Simulation summary

With GGA-PBE, we obtain for Zn_Al in CuAlSn₂O₆ (R3) (1 in 4) an a-axis lattice constant of 5.343 Å, a lattice constant c of 13.95 Å, a doped-site bond distance d_avg, averaged over the 6 nearest neighbours of 2.136 Å and a change in average atomic volume of 1.347 %. With GGA-PBE, we obtain for Ni₂InBi (Pmn2₁) an a-axis lattice constant of 4.073 Å, a b of 6.552 Å, a lattice constant c of 5.354 Å, a density ρ of 10.26 g/cm³, an average nearest-neighbor distance ⟨d_NN⟩ of 2.635 Å and a minimum interatomic distance of 2.562 Å.